First-principles data

RbNa3Li12Si4O16 [I4/m], at 600 K
functional: DFT (r2SCAN)
cubic forces at classical thermal displacements percent of harmonic: 23
four phonon percent of heat carrying phonons scattering: 22
tunnelling percent of conductivity: 49

Sr6SeS5 [C2/m], at 300 K
functional: r2SCAN+rVV10
cubic forces at classical thermal displacements percent of harmonic: 18
four phonon percent of heat carrying phonons scattering: 7

Ho3Cu3Sb4 [I-43d], at 600 K
functional: DFT (r2SCAN)
cubic forces at classical thermal displacements percent of harmonic: 25
four phonon percent of heat carrying phonons scattering: 8
tunnelling percent of conductivity: 18

Na4HgAs2 [R-3m], at 300 K
functional: r2SCAN+rVV10
cubic forces at classical thermal displacements percent of harmonic: 27
four phonon percent of heat carrying phonons scattering: 13
tunnelling percent of conductivity: 6

hexagonal lanthanum(III) chloride, at 300 K
functional: r2SCAN+rVV10
cubic forces at classical thermal displacements percent of harmonic: 17
four phonon percent of heat carrying phonons scattering: 5
tunnelling percent of conductivity: 7

NdBi2O4Br [P4/mmm], at 600 K
functional: DFT (r2SCAN)
cubic forces at classical thermal displacements percent of harmonic: 22
four phonon percent of heat carrying phonons scattering: 20
tunnelling percent of conductivity: 11

Sc4GeTe4 [C2/m], at 600 K
functional: r2SCAN+rVV10
cubic forces at classical thermal displacements percent of harmonic: 26
four phonon percent of heat carrying phonons scattering: 9
tunnelling percent of conductivity: 7

MnSn4Te5 [I4], at 300 K
functional: r2SCAN+rVV10
cubic forces at classical thermal displacements percent of harmonic: 25
four phonon percent of heat carrying phonons scattering: 21
tunnelling percent of conductivity: 28

La3BeScS7 [P63], at 300 K
functional: DFT (r2SCAN)
cubic forces at classical thermal displacements percent of harmonic: 17
four phonon percent of heat carrying phonons scattering: 4
tunnelling percent of conductivity: 13

AgMg2GaSe4 [I-42m], at 300 K
functional: r2SCAN+rVV10
cubic forces at classical thermal displacements percent of harmonic: 22
four phonon percent of heat carrying phonons scattering: 24
tunnelling percent of conductivity: 4

G-phase MnAl12, at 600 K
functional: DFT (r2SCAN)
cubic forces at classical thermal displacements percent of harmonic: 26
four phonon percent of heat carrying phonons scattering: 13
tunnelling percent of conductivity: 22

y-YDS, at 600 K
functional: DFT (r2SCAN)
cubic forces at classical thermal displacements percent of harmonic: 19
four phonon percent of heat carrying phonons scattering: 7
tunnelling percent of conductivity: 14

MnB2O4 [C2/c], at 300 K
functional: r2SCAN+U
cubic forces at classical thermal displacements percent of harmonic: 11
four phonon percent of heat carrying phonons scattering: 8
tunnelling percent of conductivity: 4

Nb2Pd3Se8 [Pbam], at 600 K
functional: DFT (r2SCAN)
cubic forces at classical thermal displacements percent of harmonic: 23
four phonon percent of heat carrying phonons scattering: 13
tunnelling percent of conductivity: 3

AgZnGaSe3 [Cm], at 300 K
functional: r2SCAN+rVV10
cubic forces at classical thermal displacements percent of harmonic: 22
four phonon percent of heat carrying phonons scattering: 32
tunnelling percent of conductivity: 5

Ca3Pd2 [R-3], at 300 K
functional: DFT (r2SCAN)
cubic forces at classical thermal displacements percent of harmonic: 19
four phonon percent of heat carrying phonons scattering: 6
tunnelling percent of conductivity: 14

Ca4N2S [Cmcm], at 300 K
functional: DFT (r2SCAN)
cubic forces at classical thermal displacements percent of harmonic: 16
four phonon percent of heat carrying phonons scattering: 10
tunnelling percent of conductivity: 10

MnHfSb2O8 [Cmmm], at 600 K
functional: r2SCAN+U
cubic forces at classical thermal displacements percent of harmonic: 19
four phonon percent of heat carrying phonons scattering: 8
tunnelling percent of conductivity: 6

LaCr3(BO3)4 [R32], at 300 K
functional: r2SCAN+U
cubic forces at classical thermal displacements percent of harmonic: 13
four phonon percent of heat carrying phonons scattering: 14
tunnelling percent of conductivity: 5

LuGaO3 [P63cm], at 300 K
functional: DFT (r2SCAN)
cubic forces at classical thermal displacements percent of harmonic: 15
four phonon percent of heat carrying phonons scattering: 3
tunnelling percent of conductivity: 4

CuCo3(PO4)4 [Pm], at 300 K
functional: r2SCAN+U
cubic forces at classical thermal displacements percent of harmonic: 14
four phonon percent of heat carrying phonons scattering: 17
tunnelling percent of conductivity: 11

Ca2Zr7O16 [R-3], at 600 K
functional: DFT (r2SCAN)
cubic forces at classical thermal displacements percent of harmonic: 18
four phonon percent of heat carrying phonons scattering: 11
tunnelling percent of conductivity: 37

CsSm2CuSe4 [Cmcm], at 300 K
functional: r2SCAN+rVV10
cubic forces at classical thermal displacements percent of harmonic: 22
four phonon percent of heat carrying phonons scattering: 10
tunnelling percent of conductivity: 7

AuGeP [C2], at 600 K
functional: DFT (r2SCAN)
cubic forces at classical thermal displacements percent of harmonic: 20
four phonon percent of heat carrying phonons scattering: 14
tunnelling percent of conductivity: 0.00